Calculated properties

Within HSE, the (11-20) rhombohedral ordered CdSe0.75Te0.25 surface (R3m) (10.9 Å film) is found to have a calculated minimum direct band gap of 1.931 eV. Within PET-OMat-S (machine-learned potential), CuHfNS (R-3m) is found to have an elastic tensor component C44 of 62.46 GPa, a VRH Poisson's ratio of 0.337, a longitudinal acoustic velocity (polycrystalline average) of 4.962 km/s, a transverse wave speed c_T in a polycrystalline solid of 2.458 km/s and a θ_D^el of 339.8 K. Within BLYP, orthorhombic La3YBi2Sb2 (Cmmm) is found to have a calculated bandgap energy of 0.0 eV. Within optPBE-vdW, tetragonal CaFeIrP2 (I-4m2) is found to have a density of states within about 0.4 eV of the Fermi energy of 0.453 states/eV per atom. A neutral aluminum monovacancy (V_Al) (next to 6 Al, 3 Hf and 3 Nb) in trigonal Hf5NbAl2C4 (P3m1) (36-atom cell, from the pure elements) was studied in GGA-PBEsol, where its defect formation energy equals 3.2 eV. An antimony-on-aluminum substitution (Sb_Al) in V2AlC MAX phase (1 in 8) was studied in GGA-PBEsol, where its density of states within about 0.4 eV of the Fermi energy equals 0.570 states/eV per atom. Within LDA, triclinic Pb3TeSeBr2 (P-1) (remark: doubtful: it includes the strain energy of another functional's geometry) is found to have a ΔE_mix vs. C2/m Pb3Te2Br2 and C2/m Pb3Se2Br2 of 8.117 meV per atom. Within GGA-PBEsol, the (1 0 1) tetragonal Au2SiTe4 surface (I-42m) (15.6 Å film) is found to have a density of states within about 0.2 eV of the Fermi energy of 0.581 states/eV per atom.